Task: estimate the PBEsol result for barium zirconium tin oxide (Ba3ZrSn2O9) (space group Cmmm, No. 65).
Answer: mean electron effective mass 0.31 electron masses

Q: What does PBEsol give for lead hafnium tin oxide (Pb2HfSnO6) (space group P4/mmm, No. 123) (same cell size and shape as Pb2TiSnO6) (remark: doubtful)?
A: The mean electron effective mass is 0.26 electron masses.

Task: estimate the r²SCAN result for Na3SbSeS3 (space group R3m, No. 160) (-0.75% equibiaxial strain in (0001)).
Answer: mean electron effective mass 0.85 electron masses

Q: What does mBJ give for ZrGeSiO6 (space group P2, No. 3) (P = 5 GPa)?
A: The mean electron effective mass is 3.89 electron masses.